Calculated properties

According to scalar-relativistic MP2, a pair of neutral Ti and Tc atoms in vacuum (CM-frame energies, classical scattering off the repulsive wall of the lowest electronic state found) (remark: not checked against measurements; less sure, as one determinant describes the pair poorly; far from CCSD(T), as second order isn't enough) has a σMT(E = 100 eV) of 3.53 Å², a σMT(E = 300 eV) of 2.34 Å², a σMT(E = 1000 eV) of 1.33 Å² and a σMT(E = 3000 eV) of 0.676 Å².
At the PBEsol ΔSCF on r2SCAN+rVV10 geometries level, a C atom (in C3H9Si; bonded to 3 H and Si; one of 3 alike) of the adsorbed product of the step O-H* + SiMe3Cl → O-SiMe3* + HCl on hydroxylated α-cristobalite SiO2(101) (single silanols, 4.9 OH/nm²) (adsorbed at a surface density of 0.61 × 10¹⁴ per cm²) (remark: not checked against measurements; the product may have lower forms) shows a ΔEB(C 1s) relative to C bound to one Si and 3 H in gaseous (CH3)3SiCl of -0.60 eV.
According to HSE06 on r2SCAN geometries, a Zn atom (bonded to 4 O; 3.65 Å from the defect) at an O vacancy (charge +2; the missing O was bonded to 1 In, 1 Ga and 1 Zn; nearest metals Zn at 2.3 Å, In at 2.6 Å, Ga at 2.7 Å, Zn at 3.2 Å and In at 3.4 Å) in amorphous InGaZnO4 (remark: such values missed their lab check; a learned potential made the glass) has a zinc-67 quadrupolar coupling C_Q of 16.5 MHz.
According to HISS, a peroxide O-O dimer (self-trapped holes, defect charge +2) in amorphous Ga-Zn-O (2:1 Ga:Zn) (on atoms up to a few Å from a valence-band-edge O atom initially bound to Ga at 1.85 Å and to Zn at 1.91 and 1.94 Å, Fermi energy at the conduction band edge, with respect to the perfect film) (remark: a learned potential made the glass; not checked against measurements, and a related check on crystals missed; one site in one model) has a formation energy in charge state +2 of 6.48 eV.
At the ωB97M-V//ωB97X-D3(BJ) level, the gas-phase dissociation Sc(vinyl)Cl2 → Sc(vinyl)Cl + Cl (remark: not checked against measurements) shows a bond dissociation energy at 0 K of 5.23 eV.
At the harmonic transition-state theory on RPBE//rev-vdW-DF2 level, the reaction CH3CH* + O* → CH2CH* + OH* on Mo(110) shows a 200 °C forward rate constant per site at unit coverages, log10(k/s⁻¹) of -0.7, a 300 °C forward rate constant per site at unit coverages, log10(k/s⁻¹) of 1.7, a 400 °C forward rate constant per site at unit coverages, log10(k/s⁻¹) of 3.3 and a log10 of the reverse reaction rate per site in s⁻¹ at unit coverages and 300 °C of 6.3.
According to r2SCAN+rVV10, monolayer SnTe in the SnS structure (at -2% strain along the armchair axis with the other axis held, uniform polarization reversal at fixed lattice, at the transition state) (remark: not checked against measurements) has a d_min(Sn–Te) for Sn with CN = 5 of 2.90 Å and a longest Sn-Te distance for 5-coordinate Sn of 3.31 Å.
According to r2SCAN+rVV10, the reaction MoCl5 → MoCl4* + Cl* at a full inhibitor layer of butanethiol (bound by BuSH → C4H9* + S* + ½ H2; 2.7 per nm²) on bare W(110) (1.48 nm² cell) (remark: the inhibitors move aside, over an unknown barrier) has a reacting Mo-Cl distance at the transition state of 3.52 Å, a reacting Mo-W distance at the transition state of 2.63 Å and a reacting Cl-W distance at the transition state of 2.40 Å.